r²SCAN gives the (111) B2 TmTl surface (half a plane of Tl termination above Tm) a mean in-plane tensile surface stress of 1.4 N/m.

r²SCAN with HSE06 band edges predicts that interstitial H in Ba2LaAg5S6 [C2/m] (in the growth that favours it most) has a formation energy (charge +1, Fermi level at VBM) of 0.54 eV, a formation energy (charge 0, Fermi level at VBM) of 2.58 eV and a formation energy (charge -1, Fermi level at VBM) of 3.43 eV.

r²SCAN with HSE06 band edges predicts that antisite terbium on the copper sublattice in hexagonal Tb3CuSiSe7 [P63, hexagonal] (in the growth regime where the defect forms most readily) (remark: further charges may be stable) has a defect formation energy with E_F halfway between the VBM and CBM of 2.04 eV.

r²SCAN with HSE06 band edges gives N replacing S (N_{S}) in sulvanite (Cu3VS4) (defect formation energy minimized over growth conditions) (remark: further charges may be stable) a formation energy (charge 0, Fermi level at VBM) of 2.25 eV and a formation energy (charge -1, Fermi level at VBM) of 3.16 eV.

HSE06 gives the O vacancy (V_{O}) in Ba2LaTaO6 [No. 12] (crystallographic position 8j, x/a = 0.04, y/b = 0.27, z/c = 0.31) (remark: further charges may be stable) a double donor level (+/2+) above E_v of 3.70 eV, a double donor level (+/2+) below E_c of 1.40 eV, a donor level (0/+) above E_v of 4.39 eV and a donor level (0/+) below E_c of 0.71 eV.

r²SCAN with HSE06 band edges predicts that Mo on a lattice site (Mo_{Ge}) in diamond-cubic Ge [No. 227] (remark: further charges may be stable) has an unpaired-spin count for q = 0 of 2.

r²SCAN with HSE06 band edges predicts that P replacing Si (P_{Si}) in Ca4MgSi2N6 [No. 70] (defect formation energy minimized over growth conditions) (remark: further charges may be stable) has a formation energy (charge +1, Fermi level at VBM) of -1.50 eV and a formation energy (charge -1, Fermi level at VBM) of 4.44 eV.

r²SCAN gives the neutral Co vacancy (Vac_{Co}) in NiCo4VS8 [No. 160] (Wyckoff 3a, (x, y, z) = (0, 0, 0.24), Co-rich chemical potentials) an energy of formation with atoms fixed at their unrelaxed positions of 1.88 eV.

r²SCAN predicts that the (010) surface of Y3Ge4 [Cmcm] (ending in 2 Ge over Y) has an electron work function of 3.6 eV.

r²SCAN+rVV10 predicts that Ge3Te4 [No. 166] has a formation energy from the elements of 0.0 eV/atom.

HSE06 predicts that the (110) C8H9CoNO6 surface [No. 2] (H (out of HON) termination above 2 H (out of 3 H), H (out of 3 H), ON (out of HON) and 2 H, from the bulk band edges) has an E_vac − E_CBM of 2.1 eV.

r²SCAN+rVV10 predicts that the (010) surface of In2Se5 [Cc] (ending in Se over Se and Se, from the bulk band edges) has an ionization energy of 5.4 eV.

HSE06 predicts that Li replacing Sr (Li_{Sr}) in Sr2YAlTe5 [No. 36] (Wyck. 4a, frac. coords. 0 0.12 0.36) has a transition level (−/+) above E_v of 0.21 eV and a transition level (−/+) below E_c of 1.55 eV.

HSE06 gives Zr replacing Y (Zr_{Y}) in YOF [No. 62] a donor level (0/+) above E_v of 5.34 eV and a donor level (0/+) below E_c of 1.31 eV.

r²SCAN predicts that the (11-1) Be2Sn2As3P surface [No. 5] (As termination above Be, from the bulk band edges) has an E_vac − E_CBM of 4.1 eV.

r²SCAN predicts that the (0001) Ca4Ag3Sn surface [No. 166] (half a plane of Ag termination above Ca, Ag, Ca and Sn) has an electron work function of 2.8 eV.

r²SCAN predicts that a neutral Ir vacancy in Y2Ir3Si5 [Ibam] (site 4a at 0 0 0.25, Ir-rich) has an energy of formation with atoms fixed at their unrelaxed positions of 3.23 eV and a Δμ_tot of 0.0 Bohr magnetons.

r²SCAN with HSE06 band edges gives vanadium replacing Sc in orthorhombic Sc2W3O12 a 300 K emission peak width (FWHM) for capture of a CBM electron by the +1 charge state of 0.66 eV.

r²SCAN gives the (0001) surface of ZrOsGe [P-62m] (ending in Os3Ge2 over Zr3Ge) an electron work function of 5.0 eV.

r²SCAN predicts that the (311) CaY2O4 surface [No. 227] (half a plane of Y termination above 3 O, from the bulk band edges) has an ionization energy of 5.1 eV.

r²SCAN+rVV10 gives the (100) Mg3CdTe4 surface [No. 215] (Mg (out of MgCd) termination above 2 Te, from the bulk band edges) an ionization energy of 7.1 eV.

r²SCAN gives N on O's site next to a vacancy of Al in α-Al2O3 [R-3c] (remark: N_O–v_Al can rearrange into a lower defect) a metastable double acceptor level (2−/−) above E_v of 2.13 eV and a metastable triple acceptor level (3−/2−) above E_v of 2.18 eV.

r²SCAN+rVV10 predicts that La6TeBr8 [No. 148] has an exfoliation energy of 13.4 meV Å⁻², an exfoliation energy of 43 meV/atom, a N(E_F) of the monolayer of 0.48 per eV per atom, a Φ_monolayer of 3.77 eV and a monolayer thickness between outermost atomic centers of 7.16 Å.

r²SCAN with HSE06 band edges predicts that Ca replacing Er (Ca_{Er}) in xenotime ErPO4 (remark: further charges may be stable; 4f levels left out) has an acceptor level (−/0) above E_v of 1.20 eV and an acceptor level (−/0) below E_c of 6.88 eV.